crystal & symmetry & case & theory & remark & result \\
\hline
monoclinic Mg4PdBi & C2/c & - & DFT-HSE06 & - & density of states within about 0.4 eV of the Fermi level 0.281 states/eV per atom \\
tetragonal Zr3GeO8 & I-42m & Co replacing Ge, 1 in 4 & r²SCAN+rVV10 & - & substitution energy 3.7 eV \\
V3Cr2W3 & Fmmm & - & MACE-MPA-0 (machine-learned potential) & - & transverse speed of sound in a polycrystal 2.886 km/s; elastic Debye temperature 398.6 K \\
Ga2AlN3 & P3m1 & C substituting for N (site 2 of 6), 16.7% C & HLE17 & doubtful: the moment doesn't fit the electron count, so bands are partly filled on this k-mesh & net spin moment of the cell 0.804 μB; largest spin moment on one atom 0.455 μB \\
cubic MgAgBi & F-43m & (110) surface plane, 21.1 Å film & HSEsol & - & theoretical band gap 0.0 eV \\
Ca2ZrPt3Ge4 & P-4m2 & neutral Pt vacancy (5-fold site), 30-atom cell, from the pure elements & OFR2 & doubtful: it includes the strain energy of another functional's geometry & formation energy 1.9 eV \\
orthorhombic ZrTiPt2Si2 & Pmc2_1 & (010) surface plane, 7.4 Å film & DFT-HSE06 & - & theoretical band gap 0.0 eV \\
monoclinic SrCuMnSe3 & P2_1/m & - & DFT-HSE06 & - & largest spin moment on one atom 4.316 μB \\